DFT results

rev-vdW-DF2 run on reaction MoCpN* → MoN* + (Cp)* on Mo(110) (remark: this method missed its lab check) finished: activation barrier from the adsorbed reactant = 0.82 eV
RPBE//rev-vdW-DF2 run on breakdown of SiCl(CH3)3 already adsorbed on ruthenium (0001) into SiCl(CH3)2* and CH3* (remark: only an estimate, as no saddle converged; further bonds break past the saddle; the reactant is unbound in this method, so this means little) finished: activation barrier from the adsorbed reactant = 1.48 eV